When anatase (TiO₂) ((001) in-plane biaxial strain of -0.75%) is calculated with Buckingham (force field), the energy difference ΔE with respect to the unstrained lattice is 1.728 meV atom⁻¹ and the average in-plane normal stress (+ tensile, − compressive) is -3.282 GPa.
When trigonal ordered Hf₀.₅Zr₀.₅SeTe (P3̄m1) ((0001) in-plane biaxial strain of +3%) is calculated with r2SCAN+D3(BJ), the ε_⊥ (normal to the (0001) plane) is -1.516 %.
We ran revPBE on a 2D sheet of platinum selenide (PtSe₂) (isotropic in-plane strain of +2.4%) and found that its energy difference ΔE with respect to the unstrained lattice is 12.93 meV atom⁻¹ and its avg. in-plane σ_2D (tension > 0) is 1.888 N/m.
We ran MACE-MPA-0 (machine-learned potential) on Li5TaO5 (C2/m) and found that its V/N is 10.1 Å³ per atom.
When W2Mo2Se7Te (P3m1) (+1% biaxial strain in the (0001) plane) is calculated with SevenNet-0+D3(BJ) (machine-learned potential), the V/N is 21.0 Å³ per atom.
We ran PBEsol on AlBN2 (R3m) (-1% biaxial strain in the (0001) plane) and found that its lattice parameter along the a axis is 2.818 angstrom, its unit-cell edge length c is 14.06 angstrom, its mass density is 3.390 g cm⁻³, its mean NN distance is 1.636 angstrom, its shortest B nearest-neighbour distance is 1.519 angstrom and its longest B–X distance (X = first-shell neighbor) is 1.519 angstrom.
We ran PET-OMAD-S (machine-learned potential) on rhombohedral Ge2 Pb1 Si1 (R3m) ((112̄0) in-plane biaxial strain of -2%) and found that its V/N is 25.5 Å³ per atom.
We ran rVV10 on hexagonal ordered In₀.₅Ga₀.₅S₀.₅Se₀.₅ (P6̄m2) and found that its K_0 is 31 GPa.